Calculations on an As_Si center (site 3 of 4) in Pt3Ni3Ge2Si4 (space group Pmm2) (1 of 16 replaced) with PBEsol yield a lattice constant a of 3.308 Å, a lattice constant b of 3.335 Å, a lattice constant c of 14.71 Å, a mean distance from the doped site to its 6 nearest neighbours of 2.476 Å and a change in volume per atom of 0.674 %. Calculations on Al substituting for Hg in KHgC2N2I (space group Cmcm) (1 in 6) with HSE06 (remark: doubtful: it includes the strain energy of another functional's geometry) yield a substitution energy of 0.37 eV. Calculations on MgCu2SiTe2S2 (space group Pmn21) with MACE-MPA-0 (machine-learned potential) yield a volume of 23.5 Å³ per atom. With r2SCAN, we obtain for Ni2ZnSn2Pb2 (space group Cm) a density of states within about 0.4 eV of the Fermi level of 0.411 states/eV per atom and an energy of mixing from Ni2ZnSn4 and Ni2ZnPb4 in the R-3m structure of 22.48 meV/atom. Calculations on Ce2CuPtIn (space group Pmc21) with PBEsol yield a volume of 21.8 Å³ per atom. With PBEsol, we obtain for the (11-20) surface of Ru7Co (space group P-6m2) (5.4-Å-thick slab) a density of states within about 0.2 eV of the Fermi level of 1.532 states/eV per atom, a spin polarisation near the Fermi level of -4.67 % and a largest spin moment on one atom of 1.672 μB. Calculations on the (010) surface of Zr3C2O (space group C2/m) (4.9-Å-thick slab) with r2SCAN yield a work function of 2.81 eV. With WC, we obtain for the (100) surface of Li2MgTiO4 (space group I-4m2) (8.1-Å-thick slab) (remark: doubtful: it includes the strain energy of another functional's geometry) a surface energy of 0.76 J/m². Calculations on a (11-20) surface slab of MgLa2HfO6 (roughly 11 Å in thickness, outermost O sites occupied by Se) with HSEsol+SOC yield an ionization potential of 7.51 eV. With r2SCAN, we obtain for the (100) surface of Mn5ZnGa2 (space group I4/mmm) (9.4-Å-thick slab) (remark: doubtful) a work function of 4.10 eV. Calculations on the (11-20) surface of TiV2C2 (space group R-3m) (10.3-Å-thick slab) with v2-sregTM yield a density of states within about 0.2 eV of the Fermi level of 0.602 states/eV per atom. Calculations on the (10-10) surface of Nb2GaN (space group P63/mmc) (10.8-Å-thick slab) with optPBE-vdW yield a density of states within about 0.2 eV of the Fermi level of 0.565 states/eV per atom. With HSE06, we obtain for a Cl_S center in Al2SSe2 (space group I41md) (1 of 6 replaced) (remark: doubtful: a missing or small moment may come from starting with too little spin, or none) a calculated widest gap near the Fermi level of 2.760 eV, a net spin moment of the cell of 0.000 μB and a largest spin moment on one atom of 0.000 μB. Calculations on a V_W⁰ center in NbWTe4 (space group P-3m1) (relative to the pure elements, supercell of 48 atoms) with r2SCAN+rVV10 yield a defect formation energy of 2.57 eV. With SCAN, we obtain for Nb2W5C2N5 (space group P-6m2) a density of states within about 0.4 eV of the Fermi level of 0.332 states/eV per atom. Calculations on a Zn_Ga center in LaRu2Ga3 (space group P6/mmm) (1 of 18 replaced) with r2SCAN yield a substitution energy of 0.44 eV.